r2SCAN+rVV10 predicts that a lone yttrium (Y) atom on free-standing monolayer hexagonal BN with a single B vacancy whose 3 surrounding atoms are O-substituted (at the transition state for passing through) has a shortest Y-B distance of 2.36 Å and a deformation energy of the sheet of 8.02 eV.